near-interfacial V_O in an amorphous SiO2/InGaZnO4 bilayer, both layers amorphous, 1.3 Å into the amorphous InGaZnO4 from interface 1, total charge 0, reaction: the O vacancy + H2 → 2 H on its cations
functional: r2SCAN
remark: one path at one site in one model; not checked against measurements
E_TS − E_IS: 0.62 eV
reverse barrier: 0.84 eV
energy of the final state relative to the initial state: -0.22 eV

a regular Si-Ge bond near the interface of SiO2 on Ge(001), 0.2 Å into the amorphous SiO2 from interface 2, total charge 0, reaction: Si-Ge + H2 → Si-H + H-Ge
functional: r²SCAN+rVV10
remark: one path at one site in one model; the reactants have a lower arrangement; not checked against measurements
E_TS − E_IS: 2.05 eV
energy of the final state relative to the initial state: 0.79 eV

Sb_2O≡Ga• centre near the interface of Al2O3 on Ga-terminated GaSb(001), 0.2 Å into the GaSb from interface 1, the upper cation-terminated (001) face of GaSb against Al2O3, total charge 0, reaction: Ga• + H2 → Ga-H + H
functional: HSE06
remark: one path at one site in one model; the released atom ends up bonded, not free; not checked against measurements
E_TS − E_IS: 1.34 eV

near-interfacial V_O in an amorphous HfO2/InGaZn4O7 bilayer, both layers amorphous, 0.2 Å into the amorphous HfO2 from interface 1, total charge +2, reaction: H in the O vacancy + H on a nearby anion → the vacancy + H2
functional: HISS
remark: one path at one site in one model; may include a change elsewhere in the stack; not checked against measurements
E_TS − E_IS: 1.14 eV
reverse barrier: 1.40 eV
energy of the final state relative to the initial state: -0.26 eV

host-network oxygen near the interface of a-In2O3 covered by a-HfO2, 1.0 Å into the amorphous HfO2 from interface 1, total charge +1, reaction: O-H → H on another O, sought towards the channel's middle
functional: HSE06
remark: one path at one site in one model; the start is hardly a minimum; not checked against measurements
E_TS − E_IS: 0.01 eV
energy of the final state relative to the initial state: -0.58 eV

Si dangling bond bonded to two C atoms and one N atom near the interface between nitrided SiO2 and 4H-SiC(11-20), 0.6 Å into the 4H-SiC from interface 1, total charge 0, reaction: Si-H + HCl → Si-Cl + H2
functional: r2SCAN
remark: one path at one site in one model; not checked against measurements
E_TS − E_IS: 0.62 eV
reverse barrier: 1.66 eV
energy of the final state relative to the initial state: -1.04 eV

a Si dangling bond (backed by three Si) near the interface of HfO2 on Si(001), 0.7 Å into the Si from interface 2, the lower (001) face of Si against HfO2, total charge 0, reaction: Si-H → bare Si + H in a nearby bond
functional: RPBE
remark: one path at one site in one model; the same calculation in HSE06 missed its lab check
E_TS − E_IS: 1.68 eV

an N vacancy near the interface of Si3N4 on the polar faces of GaN, 1.5 Å into the amorphous Si3N4 from interface 1, the Ga face, (0001), of GaN against Si3N4, total charge +1, reaction: the N vacancy + H2 → 2 H on its cations
functional: HISS
remark: one path at one site in one model; the bonds that change differ from those named; not checked against measurements
E_TS − E_IS: 0.69 eV
reverse barrier: 1.06 eV
energy of the final state relative to the initial state: -0.38 eV